DFT results

| formula | system | functional | remark | mean high-frequency relative permittivity |
|---|---|---|---|---|
| t-phase ZrO2 (space group P42/nmc) with 9.38 cation% Ti | stress-free, Zr29Ti3O64 SQS supercell, one configuration | HSE06 | not checked against measurements; the cell is held, and may deform if free | 4.78 |
| monoclinic (P21/c) Hf0.5Zr0.5O2 with Nb on 12.5% of the cation sites and N on 6.25% of the anion sites | stress-free, one quasi-random Hf14Zr14Nb4O60N4 cell | LDA | not checked against measurements | 5.64 |
| t-phase ZrO2 (P42/nmc) doped with 3.12% La (cation-site basis) and 1.56% F (anion-site basis) | stress-free, Zr31LaO63F SQS supercell, one configuration | r²SCAN+rVV10 | not checked against measurements | 5.05 |
| monoclinic P21/c ZrO2 with 18.8% cation-site Al doping and 4.69% of O sites vacant for charge compensation | stress-free, Zr26Al6O61 SQS supercell, one configuration | PBEsol | not checked against measurements | 4.94 |
| dual cation-doped m-ZrO2 (P21/c) with La on 3.12% and Al on 3.12% of cation sites and charge-compensating vacancies on 1.56% of O sites | stress-free, Zr30LaAlO63 SQS supercell, one configuration | LDA | not checked against measurements | 5.23 |
| tetragonal Hf0.5Zr0.5O2:Lu,Ta (P42/nmc, 12.5% Lu and 12.5% Ta relative to all cations) | stress-free, Hf12Zr12Lu4Ta4O64 SQS supercell, one configuration | LDA | not checked against measurements | 5.37 |
| dual cation-doped m-Hf0.5Zr0.5O2 (P21/c) with Al on 12.5% and Ti on 6.25% of cation sites and charge-compensating vacancies on 3.12% of O sites | stress-free, Hf13Zr13Al4Ti2O62 SQS supercell, one configuration | r²SCAN+rVV10 | not checked against measurements | 4.61 |
| Ti-doped polar orthorhombic HfO2 (Pca2₁) with Ti on 12.5% of cation sites | stress-free, Hf28Ti4O64 SQS supercell, one configuration | HSE06 | not checked against measurements | 4.59 |
| tetragonal (P42/nmc) ZrO2 with La on 12.5% of the cation sites and compensating vacancies on 3.12% of the O sites, with the dopants filling adjacent cation planes in turn, normal to the polar phase's a axis | fully relaxed Zr28La4O62 supercell | PBEsol | not checked against measurements; the tetragonal cell is distorted, and is tetragonal only on average; the cell is held, and may deform if free | 5.42 |
| tetragonal (P42/nmc) Hf0.5Zr0.5O2 with uncompensated vacancies on 1.56% of the O sites | clamped to the polar phase's (001) plane at 0% biaxial strain, in its own lowest orientation, one quasi-random Hf16Zr16O63 cell | LDA | not checked against measurements | 5.60 |
| polar Pca2₁ phase of ZrO2 with 6.25 cat.% Cr and compensating vacancies on 1.56% of O sites | stress-free, Zr30Cr2O63 SQS supercell, one configuration | HSE06 | not checked against measurements | 4.68 |
| tetragonal (P42/nmc) phase of HfO2 doped with Lu on 18.8% of cation sites, with 4.69% of the O sites vacant for charge compensation | stress-free, Hf26Lu6O61 SQS supercell, one configuration | PBEsol | not checked against measurements; the tetragonal cell is distorted, and is tetragonal only on average; nearer to cubic than to tetragonal | 4.99 |